oxygen vacancy near the a-ZrO2/a-Al2O3 interface, at a depth of 3.2 Å in amorphous ZrO2 from interface 1, 3-fold coordinated by Zr; HSE06 (remark: one site in one model; a metastable level; the glass itself may hold the carrier; a lower structure may be missing; this method missed its lab check; includes rebonding); unrelaxed trap level (+1 → +2, initial-state geometry) above the valence band top of amorphous ZrO2 3.15 eV; ionic relaxation energy in charge state +2 after a vertical transition from charge state +1 1.30 eV; ΔQ (+2/+1) 4.3 amu^½ Å